DFT results

reaction Al(N(CH3)2)2(Me-amd)* → Al(N(CH3)2)2* + Me-amd* on Al-terminated NiAl(100), Me-amd: N,N'-dimethylacetamidinate
functional: optB88-vdW//rev-vdW-DF2
remark: the same calculation in rev-vdW-DF2 missed its lab check; the barrier may be far too high, as the path may not begin at the reactant's lowest pose
E<sub>TS</sub> − E<sub>IS</sub>, with the adsorbed reactant as initial state: 0.68 eV
apparent activation barrier, referenced to the gas-phase reactant: -3.48 eV

InGaZnO<sub>4</sub> (amorphous, quench rate = 3 K/ps), O atom (of those within 4 Å) whose 1s level changes most at an O vacancy (charge +2)
functional: r2SCAN with half a core hole
remark: such values missed their lab check; a learned potential made the glass; some sites aren't minima in HSE06; some sites include a lasting rearrangement of the glass
O K-edge absorption centroid shift relative to the same atom without the defect, averaged over 38 sites: -0.12 eV
shift in the centre of gravity of the O K-edge absorption with respect to the same atom in the absence of the defect, minimum across 38 sites: -0.62 eV
shift of the intensity-weighted mean energy of the oxygen K-edge absorption from the same atom's defect-free value, maximum over 38 sites: 0.44 eV
SD (1σ) of the shift in O K-edge XANES centroid energy over 38 sites: 0.22 eV
site-averaged oxygen K-edge X-ray absorption centroid shift (4 sites bonded to 2 indium and 2 gallium atoms, each referenced to the same atom without the defect): 0.00 eV
shift of the O K-edge absorption centroid relative to the same atom without the defect, mean over the 5 sites bonded to 2 In, 1 Ga and 1 Zn: -0.17 eV

reaction CNH* → NH* + C* on Al/Cu-terminated η2-CuAl(001) (axes b < c < a)
functional: optB88-vdW//rev-vdW-DF2
remark: the same calculation in rev-vdW-DF2 missed its lab check; the surface itself rearranges
E<sub>TS</sub> − E<sub>IS</sub>, with the adsorbed reactant as initial state: 1.08 eV

amorphous SiO<sub>2</sub> network averaging 1/6 OH group per Si atom (model stoichiometry Si<sub>36</sub>O<sub>75</sub>H<sub>6</sub>), one Cl2 molecule, at rest in the deepest energy well of a single cell, centered 3.03 Å from the closest atom of the undisturbed matrix, with a closest contact of 2.29 Å between Cl and H
functional: r2SCAN+rVV10
remark: the glass is a bond-switching model
rigid-host harmonic ω<sub>max</sub> of the guest: 510 1/cm
harmonic vibrational frequency of the guest's 2nd highest mode with the glass atoms frozen: 140 1/cm
harmonic vibrational frequency of the guest's 3rd highest mode with the glass atoms frozen: 120 1/cm
4th highest harmonic frequency from the guest-only partial Hessian: 90 1/cm
5th highest harmonic frequency from the guest-only partial Hessian: 70 1/cm
6th highest harmonic frequency from the guest-only partial Hessian: 50 1/cm

C [Fd-3m], interstitial Ar, neutral, 1e20 defects/cm³, 300 K, relaxation-time approximation
functional: HSE06 (partly with r2SCAN force constants) + T-matrix and Boltzmann transport
remark: the same calculation in r2SCAN missed its lab check; from a small supercell, whose images affect the defect strongly
frequency at which the cumulative κ<sub>L</sub> reaches 50% of its total: 4.8 THz
mean free path below which phonons carry 50% of the heat: 2400 nm

(2×2)-O/Ru(0001) (0.25 ML, hcp hollow), Cl atom (bonded to Si, and to Ru of the surface) of intact adsorbed SiMeCl3, surface coverage 0.99 nm⁻²
functional: r2SCAN ΔSCF on r2SCAN+rVV10 geometries
remark: not checked against measurements; at best metastable, as a reacted form is lower
core-level Cl 2p3/2 binding-energy shift (relative to Cl bonded to Si in gaseous SiMeCl3, after adding the adsorbate-free surface's work function): -1.03 eV
initial-state part of the Cl 2p3/2 shift (relative to Cl bonded to Si in gaseous SiMeCl3, after adding the adsorbate-free surface's work function): 1.36 eV
final-state (screening) part of the Cl 2p3/2 shift (relative to Cl bonded to Si in gaseous SiMeCl3, after adding the adsorbate-free surface's work function): -2.39 eV

Ge (Fd-3m) with S on 3.12% of the Ge sites (1.4×10²¹ cm⁻³), periodic array of neutral dopants, at the undoped r2SCAN lattice, no spin-orbit coupling, conduction band edge taken at L
functional: TASK on r2SCAN geometries
remark: not checked against measurements; its carriers are neither clearly free nor bound; the conduction band edge is ill-defined
doping-induced shift of the lowest level of the split conduction band edge: -0.853 eV
spectral weight of the lowest level of the split conduction band edge: 20 %
energy shift on doping of the second-lowest component of the split conduction band minimum: -0.092 eV
spectral weight of the second-lowest level of the split conduction band edge: 71 %

alpha-aluminum(III) oxide, substitutional Hf on the Al site, charge state -1, free-carrier scattering neglected, defect concentration 1 × 10²⁰ cm⁻³, directionally averaged
functional: HSE06 (partly with r2SCAN force constants) + T-matrix and Boltzmann transport
remark: the same calculation in r2SCAN missed its lab check on dopants that give free carriers; may not be converged in the phonon mesh
κ<sub>L</sub> (300 K, defect mass perturbation only): 26.7 W m-1 K-1

hydrolytic Si–Br bond cleavage by aqueous acid (H<sub>3</sub>O⁺) in the Si(SiH<sub>3</sub>)<sub>3</sub>–Br cluster model of halogen-etched Si, no explicit water beyond the model, etchant concentration 1 mol·L⁻¹, direct mechanism, no adduct formed
functional: r2SCAN-D4/SMD//B3LYP-D4
remark: this method missed its lab check; the change with temperature is unreliable; with so few waters the barrier may be far off
log10 of the Eyring rate constant per bond (s⁻¹) at 80 °C and 1 M etchant: -17.1
log10 of the Eyring rate constant per bond (s⁻¹) at 160 °C and 1 M etchant: -12.8

amorphous indium-gallium oxide (1:2 In:Ga), In atom (bonded to 6 O; 3.08 Å from the defect) at interstitial H (charge -1; as a hydroxyl; nearest metals Ga at 2.4 Å, Ga at 2.4 Å, Ga at 2.5 Å, In at 2.6 Å and Ga at 3.1 Å)
functional: DFT (r2SCAN)
remark: such values missed their lab check, which had only other elements; a learned potential made the glass; metals trap two of the electrons, and in HSE06 such forms are almost never as stable as charge +1; includes a lasting rearrangement of the glass; the sign means little, as η is near 1
quadrupole coupling constant C_Q of ¹¹⁵In: 235 MHz
quadrupole asymmetry parameter η: 0.91

substitutional Sn on an Ga site near the amorphous HfO<sub>2</sub>/amorphous InGaZnO<sub>4</sub> interface, 2.9 Å deep in the a-InGaZnO<sub>4</sub> layer measured from interface 1, bonded to 4 O
functional: TASK
remark: one site in one model; shallow levels aren't counted
stable charge state q for any E<sub>F</sub> in the a-InGaZnO<sub>4</sub> gap: 1 e

gas-phase insertion reaction of SiHCl with SiCl<sub>4</sub> giving SiHCl<sub>2</sub>SiCl<sub>3</sub>
functional: PW6B95-D3(BJ)//ωB97X-D3(BJ)
remark: the same calculation in ωB97M-V missed its lab check on activation energies
activation enthalpy at 298 K relative to the separated reactants on the singlet surface: 4.8 kJ mol⁻¹

a parallel bilayer of CdCl2 on GaSe midway between AbbA BcA and AbbA CaB stacking, sites lettered from the bottom, anions in capitals, strained to a common lattice
functional: DFT (LDA)
remark: not checked against measurements
stacking energy relative to AbbA BcA: 11.88 meV per unit cell
interlayer spacing d (between the facing atomic planes): 3.135 angstrom
potential step ΔV (upper minus lower vacuum): 53.3 mV

tetragonal perovskite barium metatitanate, substitutional Ca on the Ba site
functional: DD-RSH-CAM
remark: the perfect host is probably unstable at 0 K
lowest stable charge state q: 0.00 e

amorphous indium-gallium oxide (1:5 In:Ga), in the absence of defects
functional: LAK on r2SCAN geometries
remark: such values missed their lab check; a learned potential made the glass
site- and sample-averaged magnitude of the quadrupolar coupling C_Q for ¹⁷O (8 quenched samples): 4.62 MHz
¹⁷O ⟨abs(C_Q)⟩ (min over 8 quenched cells): 4.49 MHz
¹⁷O ⟨abs(C_Q)⟩ (max over 8 quenched cells): 4.90 MHz
1σ spread of the average magnitude of the ¹⁷O nuclear quadrupole coupling constant (C_Q) over 8 quenched structures: 0.17 MHz
average magnitude of the ⁷¹Ga quadrupole coupling constant C_Q, mean of 8 quenched samples: 16.9 MHz
average magnitude of the ⁷¹Ga quadrupole coupling constant C_Q, minimum of 8 quenched samples: 15.8 MHz

amorphous In-Ga-Zn-O (In:Ga:Zn = 3:2:1), In atom (bonded to 6 O at 2.10 to 2.63 Å), defect-free, melt-quenched sample 3
functional: r2SCAN with semicore states
remark: such values missed their lab check, which had only other elements; a learned potential made the glass
quadrupole coupling constant C_Q of ¹¹⁵In: 297 MHz

adsorbate-free Cu(100) surface, ordered monolayer of the thiol C7H8S (R-SH → RS* + ½ H2, R = benzyl), 4.51 × 10¹⁴ molecules/cm², 2 per cell
functional: r2SCAN+rVV10 on rev-vdW-DF2 geometries
remark: not checked against measurements
work function of the bare surface: 4.65 eV

amorphous Ga-Zn oxide (Ga:Zn = 1:5), O atom (bonded to 4 Zn; 3.35 Å from the defect) at an O vacancy (charge 0; the missing O was bonded to 4 Zn; nearest metals Zn at 1.6 Å, Zn at 1.7 Å, Zn at 1.7 Å, Zn at 2.0 Å and Zn at 3.1 Å)
functional: LAK on r2SCAN geometries
remark: such values missed their lab check; a learned potential made the glass
¹⁷O QCC (C_Q): 2.56 MHz

ZrC [Fm-3m], Ir migration by the vacancy mechanism, on C's site, paired with a vacancy of C
functional: DFT (r2SCAN)
remark: this method missed its lab check
extrinsic diffusion activation energy (fixed vacancy concentration): 2.45 eV

N vacancy with added OH near the interface of Si3N4 on the polar faces of GaN, GaN(0001)/a-Si<sub>3</sub>N<sub>4</sub>, Ga face, interface 1, distance 1.2 Å into a-Si<sub>3</sub>N<sub>4</sub>
functional: DFT (r2SCAN)
remark: one site in one model; the passivant doesn't stay bonded at the defect; not checked against measurements
E<sub>b</sub> (positive if bound) relative to an isolated OH radical at fixed charge +2: 7.65 eV
E<sub>b</sub> (positive if bound) relative to an isolated OH radical at fixed charge +1: 5.55 eV
E<sub>b</sub> (positive if bound) relative to an isolated OH radical at fixed charge 0: 6.27 eV
E<sub>b</sub> (positive = bound) vs. free OH radical, E<sub>F</sub> = E<sub>VBM</sub> of GaN: 7.15 eV
E<sub>b</sub> (>0 bound, free OH radical reference) at midgap E<sub>F</sub> of GaN: 6.46 eV
OH binding energy (positive = bound), free-radical reference, Fermi level at the bottom of the GaN conduction band: 6.21 eV

α-cristobalite SiO<sub>2</sub>(101) surface with 4.9 single silanol groups per nm², band of the O-H stretch of weakly hydrogen-bonded OH bonded to Si (the lower in wavenumber of 2 such; 2 modes per cell) at the reacting site before the step O-H* + SiMe3(NEt2) → O-SiMe2(NEt2)* + CH4, in-plane cell area of 1.6 nm²
functional: DFT-PBEsol
remark: not checked against measurements
IR intensity per cell with the field normal to the surface: 28 km/mol

Zn-Ge co-doped h-BN-like AlN (12.5% Zn, 12.5% Ge of cation sites), constrained to be planar, relaxed lattice parameters and positions (zero stress), one Al<sub>36</sub>Zn<sub>6</sub>Ge<sub>6</sub>N<sub>48</sub> SQS, no configurational averaging
functional: r2SCAN+rVV10
mean q<sub>B</sub>(Al): 2.52 e
mean q<sub>B</sub>(Ge): 2.15 e
mean q<sub>B</sub>(Zn): 1.16 e
mean q<sub>B</sub>(N): -2.31 e

Si dangling bond (backed by three O) with added H near the interface of SiO2 on Si(001) under 1.5% biaxial tension, z = 3.6 Å into amorphous SiO<sub>2</sub>, with z = 0 at interface 2
functional: HISS
remark: one site in one model; a lower structure may be missing; the same calculation in HSE06 missed its lab check
passivation energy E<sub>pass</sub> vs. molecular H<sub>2</sub> (E<sub>F</sub> = E<sub>v</sub> + E<sub>g</sub>/2 of Si, exothermic if negative): -2.03 eV

adsorbate-free Ni(111) surface, ordered monolayer of the thiol C12H23F3S (R-SH → RS* + ½ H2, R = 12,12,12-trifluorododecyl), 4.81 × 10¹⁴ molecules/cm², 1 per cell
functional: rev-vdW-DF2
remark: this kind of calculation missed its lab check; such changes were mostly too negative
work function change upon coating: -0.20 eV